DFT results

BEEF-vdW gives tetragonal F4OPu4S3 [I-42m] a largest spin moment on one atom of 5.064 μB.